{"compound": "In2TeSe", "system": "sheet", "method": "DFT (r2SCAN)", "remark": "doubtful", "ionization potential (IP) [eV]": 5.5}
{"compound": "ordered Ga0.8Al0.2Sb(100) slab", "space_group": "Imm2, no. 44", "system": "6.5 Å slab", "method": "DFT-LDA", "remark": "doubtful", "work function Φ [eV]": 4.8}